Simulation summary

[r²SCAN+rVV10] V₃Cr₅Ag₄Se₁₆ in #10: largest atomic magnetic moment = 2.92 μB, magnetization = 0.35 T, modulus of the electron spin polarization P(E_F) = 55 %, E(lowest non-FM order) − E(FM) = 27 meV per magnetic atom
[r2SCAN] IrMg₂O₄ in #55 (remark: the magnetic order is undecided): largest atomic magnetic moment = 0.48 μB, magnetization = 0.16 T, modulus of the electron spin polarization P(E_F) = 94 %, E(lowest non-FM order) − E(FM) = 1 meV per magnetic atom
[r²SCAN+rVV10] Ni₂N₃O₃F₇ in #8: shear modulus = 24 GPa, Young's modulus = 63 GPa
[r²SCAN+U] RuTi₂LaNa₂O₉ in #165: shear modulus = 94 GPa, Young's modulus = 239 GPa
[r²SCAN+U] HfCoO₃ in #186 (remark: the magnetic order is undecided): net magnetization = 0.0 μ_B/atom
[r2SCAN] TaTiAlN₄ in #91: formation energy per atom = -1.4 eV per atom
[r2SCAN] Co₃LiC in #221: net magnetization = 0.9 μ_B/atom
[r²SCAN+U] HgCuO₂ in #92: maximum altermagnetic splitting ΔE_max = 0.21 eV, mean altermagnetic band splitting = 0.040 eV, energy by which the lowest altermagnetic ordering is favored over its best non-AM competitor = 22.5 meV per magnetic atom
[r2SCAN] CoY₄Si₂ in #62: atomic volume = 24 Å^3/atom
[PET-MAD, harmonic, on a structure that the potential relaxed and DFT didn't] LaHfNbO5 in Pca21: MLIP-predicted lowest ω_opt(Γ) (< 0 if imaginary) = 15 1/cm, highest Γ-point phonon frequency without LO-TO splitting (machine-learning potential) = 749 1/cm, minimum phonon frequency over cell-doubling q-points with a machine-learned interatomic potential (negative values denote imaginary frequencies) = 7 1/cm, most negative phonon frequency (MLIP, 0 if no imaginary modes) = 0 1/cm, highest phonon wavenumber calculated with a machine-learning force field = 753 1/cm, first moment of the normalised phonon DOS from a machine-learned potential = 330 1/cm
[r2SCAN] OsTiBiO₆ in #146, (02-21) facet: surface energy = 0.8 J/m²
[r2SCAN] SrPtAl in P-6m2, (11-23) surface: surface energy = 0.8 J/m²
[r2SCAN] BaNdCo2 in R3m: atomic volume = 29 Å^3/atom
[HSE06] KCuNiF6 in F-43m: theoretical minimum direct band gap = 2.90 eV, calculated density = 3.87 g/cm3, energy relative to the most stable decomposition products = 38 meV/atom
[r2SCAN] Ag5Au3Si2 in Cmcm: atomic volume = 18 Å^3/atom
[r²SCAN+U] PdMnF₆ in #148: net magnetisation per magnetic atom with non-collinear spins allowed = 0.00 μB
[r2SCAN] Fe₂Mn in #139, (101) facet: surface energy = 2.2 J/m²
[r²SCAN+U+rVV10] K₂VO₉Se₂ in #9: shear modulus = 31 GPa, Young's modulus = 78 GPa
[r2SCAN] Be₅Mn₃Nb₃Mg in #156 (remark: the magnetic order is undecided): net magnetization = 0.1 μ_B/atom
[r2SCAN] Ta₃N₄ in #119: calculated density = 13.69 g/cm3, energy relative to the most stable decomposition products = 45 meV/atom, cohesion energy = 7.41 eV per atom, N(E_F) = 0.20 per eV per atom
[r²SCAN+rVV10] Ir₂S₃ in #167: net magnetization = 0.0 μ_B/atom
[r²SCAN+rVV10] Ba5Sb3 in P63/mcm, (11-21) surface: surface energy = 0.6 J/m²
[r²SCAN+D4] GaHgLi₂GeSb in #156: shear modulus = 21 GPa, Young's modulus = 55 GPa
[r2SCAN] GeIrO3 in Pm: energy relative to the most stable decomposition products = 85 meV/atom, N(E_F) = 0.24 per eV per atom